Computed values

Within HSE06 ΔSCF, a Si atom (bonded to 3 O at 1.64 to 1.66 Å and 1 Si at 2.32 Å; 1.4 Å from the defect's centre; 4.1 Å into the amorphous SiO2 from the interface) at an O vacancy (charge 0; 5.3 Å into the amorphous SiO2 from the interface) in a stack of (001)Si/SiO2 structure (remark: atoms' shifts narrowly missed their lab check; one small model of the interface; the frozen core made Si's shifts 12% too large in test molecules; includes this model's interface dipole) is found to have a core-level Si 2p binding-energy shift (relative to the mean line inside the Si without the defect) of 3.32 eV.